DFT results

Task: estimate the sX-LDA result for lead diselenide (Pa$\bar{3}$).
Answer: computed smallest direct gap 0.915 eV